DFT results

Formula & Symmetry & Case & Functional & Result \\
\hline
liberite (lithium beryllium silicate) & - & (010) facet & r²SCAN & ionization energy 6.60 eV \\
tetragonal KLaSe$_{4}$ & No. 125 & - & HSE & calculated smallest direct gap 2.24 eV; calculated band gap with SOC 1.57 eV \\
4H-stannic sulfide & - & Rh at the Sn position & the study of a defect (r²SCAN+rVV10, against HSE06's band edges) & formation energy of the defect with the Fermi level at mid-gap, under growth conditions that favour it 0.38 eV \\
cubic Ba$_{12}$Ga$_{3}$O$_{5}$ & No. 230 & - & HSE06+D3 & V/N 32.2 Å3/atom \\